Calculated properties

At the DFT-r2SCAN level, Lu6WO12 in R-3 shows a density-of-states mass of conduction electrons of 11 m₀, an effective density of states in the conduction band at 300 K of 9e+20 cm⁻³, a ΔE to next CB of 0.09 eV, a hole effective mass m_p* of 3.7 m₀, an effective hole mass for density of states calculations of 11 m₀ and a 300 K effective density of valence-band states N_V of 8.9e+20 cm⁻³.
According to r2SCAN+rVV10, Y4SbPSe2 in P2/m, monoclinic has a mean ε2 over 800–2500 nm (interband only, no Drude term) of 5.4.
According to r2SCAN+U+rVV10, CrXeF6 in P21/c has a stiffness coefficient c11 of 25.5 GPa, a stiffness coefficient c12 of 7.6 GPa, a stiffness coefficient c13 of 9.8 GPa, a stiffness coefficient c22 of 75.2 GPa, a stiffness coefficient c23 of 6.4 GPa and a stiffness coefficient c33 of 23.8 GPa.
According to r2SCAN+U, Rb2LiNpCl6 in C2/m, monoclinic has a formation energy from the elements of -2.29 eV per atom.
At the r2SCAN+rVV10 level, BaLaSb in I4/mmm (remark: metallic, and in good metals electrons carry most of the heat) shows a bulk-to-shear modulus ratio of 2.00, a v_l of 3.14 km s⁻¹, a transverse wave speed c_T of 1.72 km s⁻¹, a mean sound velocity v_m of 1.92 km s⁻¹, a Debye characteristic temperature of 170 K and a κ_L,min of 0.32 W m⁻¹ K⁻¹.
According to DFT-r2SCAN, Ni4RhPt4 in I4/mmm, tetragonal has a density of states at the Fermi level with spin-orbit coupling of 1.00 per eV per atom and an atomization energy per atom with SOC of 4.97 eV per atom.
At the DFT-r2SCAN level, Li8Sm7Ge10 in Cmmm shows a modulus of rigidity of 52.6 GPa, a Young's modulus of elasticity of 125 GPa, a Poisson ratio of 0.19, a mass density of 6.17 g cm⁻³, a bulk modulus B of 65.9 GPa and a universal anisotropic index of 0.31.
According to DFT-r2SCAN, Ba2Mg6Ga3 in P-62m, hexagonal has a hyperbolic bandwidth of 0.00 eV and a mean ε2 over 800–2500 nm (interband only, no Drude term) of 33.
At the DFT-r2SCAN level, Ba2HfTiN4 in P4mm shows an energy separation ΔE to the next valence band of 0.00 eV.
At the r2SCAN+rVV10 level, C18H12ClCu2N4O2 in Ama2, orthorhombic shows a hole eff. mass (a direction) of 6.7 m₀, a c-axis hole effective mass of 18 m₀ and a hole effective mass along b of 24 m₀.
According to r2SCAN+U, MgCoO(PO4) in P-1 has a closest P–O contact distance of 1.53 Å, a closest Co–O contact distance of 1.79 Å and a closest Mg–O contact distance of 1.99 Å.
At the r2SCAN+U level, MnTeO4 in P2/c, monoclinic shows a closest Te–O contact distance of 1.85 Å and a closest Mn–O contact distance of 2.10 Å.
At the r2SCAN+rVV10 level, CuGa4AlTe8 in P-42m, tetragonal shows a stiffness coefficient c11 of 58.9 GPa, a stiffness coefficient c12 of 32.7 GPa, a stiffness coefficient c13 of 27.6 GPa, a stiffness coefficient c33 of 57.9 GPa, a stiffness coefficient c44 of 29.2 GPa and a stiffness coefficient c66 of 34.8 GPa.
At the r2SCAN shifted to the HSE06 gap level, K2MgPuO6 in Fm-3m, cubic shows an absorption coefficient at 589 nm from direct transitions of 0.00 per μm and an ideal PCE at 0.5 μm absorber thickness (direct transitions only) of 5.3 %.
According to DFT-r2SCAN, Mg2Mn3VS8 in C2/m, monoclinic has an E_above_hull of 54 meV/atom, a cohesive energy E_c of 4.10 eV per atom and a mass density of 3.18 g cm⁻³.
According to DFT-r2SCAN, Sr2PdGe3 in Fmmm has a Pd-site V_zz of 11.6 ×10²¹ V/m², an EFG asymmetry parameter η at the Pd site of 0.03, a magnitude of the Pd quadrupole coupling constant of 186 MHz and a highest Pd NQR frequency of 55.7 MHz.